DFT results

Formula, Space group, Theory, Calculated band-gap energy [eV]
Zr3Si3N8, "R-3m, #166", DFT-PBEsol, 0.00
K2ClBr, "P4/mmm, #123", WC, 3.93